orthorhombic GeO$_4$Si in C222$_1$, No. 20, +2% strain applied along the [001] axis | PBE | directional harmonic mean hole mass ⟨1/m$_h$*⟩⁻¹ 2.646 m_0
YScN2 in P4/mmm | LAK | directional harmonic mean hole mass ⟨1/m$_h$*⟩⁻¹ 0.379 m_0
hexagonal MoSeTe in P$\bar{6}$m2, No. 187 | PBE (remark: doubtful) | directional harmonic mean hole mass ⟨1/m$_h$*⟩⁻¹ 0.981 m_0
calcite-type gallium borate in R$\bar{3}$c, No. 167, ε$_{biax}$ = +1.5% in the (0001) plane | PBE (remark: doubtful) | directional harmonic mean hole mass ⟨1/m$_h$*⟩⁻¹ 1.436 m_0
tetragonal O$_4$SiSn in P$\bar{4}$2$_1$m, No. 113 | optB88-vdW | directional harmonic mean hole mass ⟨1/m$_h$*⟩⁻¹ 1.622 m_0
monoclinic SSeW in Cm, No. 8, ε$_{biax}$ = +1.6% in the (100) plane | PBE+D3(BJ) | directional harmonic mean hole mass ⟨1/m$_h$*⟩⁻¹ 0.671 m_0 | energy relative to the unstrained structure 7.394 meV atom⁻¹ | mean biaxial stress (tension positive) 3.973 GPa
CdZnSc4O8 in F-43m, on the lattice of CdZnIn4O8 | optB88-vdW (remark: doubtful) | directional harmonic mean hole mass ⟨1/m$_h$*⟩⁻¹ 0.944 m_0
tetragonal AsBeLi in P4/nmm, No. 129, +2% strain applied along the [100] axis | GLLB-SC | directional harmonic mean hole mass ⟨1/m$_h$*⟩⁻¹ 0.322 m_0